alpha-magnesium dihydride by LDA → calculated bandgap 3.41 eV
Al3Ni2Ti [#123] by GAM → mean density of states in a window of roughly ±0.2 eV centred on EF 0.591 states/eV per atom
Zn2HgCdS4 [#8] by DD-r2SCANH → calculated minimum vertical band gap 2.369 eV
NiSi2 [Fm-3m], +6.75% shear strain between [110] and [001] by optB88-vdW → wavenumber of the lowest-lying optical phonon at the Brillouin zone centre (negative if imaginary) 256.9 cm-1
ZrTi3Zn4 [P4mm] by HISS → calculated bandgap 0.00 eV
WLaBaNaO6 [#216] by B1WC → calculated bandgap 3.80 eV
In2Ni4CaLa [#187] by PET-OMat-S (machine-learned potential) → C44 21.29 GPa, ν_VRH 0.307, longitudinal wave speed cL in a polycrystal 3.807 km/s, S-wave velocity of the polycrystalline material 2.008 km/s, θD^el 246.7 K
Zn5S2SeTe2 [I-4m2] by PBEsol → electron effective mass 0.11 mₑ
ordered Mg0.5Zn0.5Se [#31] by MS1 (remark: doubtful: it relaxed to a cell whose proportions differ from the given one's by over 8%) → formation energy -0.98 eV atom⁻¹
VMo3N4 [P-6m2], +3.6% shear strain between [0001] and [1-100] by HISS → mean density of states in a window of roughly ±0.2 eV centred on EF 0.267 states/eV per atom
Cu2CdSiSe4 [I-42m] by PET-OMat-S+D3(BJ) (machine-learned potential) (remark: without LO-TO splitting) → highest Γ-point phonon frequency 411 cm-1
ZrMoS4 [Cm] by r2SCAN+D3(BJ)-ATM → mean density of states in a window of roughly ±0.2 eV centred on EF 0.540 states/eV per atom
FeCoB2 [#38] by revTPSS → mean density of states in a window of roughly ±0.2 eV centred on EF 0.597 states/eV per atom, average Fermi velocity 2.165 10⁵ m/s, spin polarization near the Fermi level -34.29 %, largest single-site spin moment (m_max) 1.096 Bohr magnetons
Ag10InSn [C2/m] by HSE06 → V/N 18.5 Å^3/atom
Mn3Al2Hf [#123] by r2SCAN → unit-cell parameter a 3.109 Å, unit-cell parameter c 9.560 Å, density 7.139 g/cm3, mean nearest-neighbour distance 2.675 Å
MgLi [#187] by PBEsol → formation energy -0.03 eV atom⁻¹